DFT results

Crystal  Symmetry  Theory  G_VRH [GPa]  Young's modulus (Voigt–Reuss–Hill average) [GPa]  ν (Hill average)  Polycrystalline longitudinal sound velocity [km/s]  Speed of sound (shear waves, polycrystal) [km/s]  Debye temperature from elastic wave velocities [K]
CdPb₃S₃Se  Pmmm  PET-MAD-S 1.6 (machine-learned potential)  26.06  67.77  0.300  3.539  1.891  212.6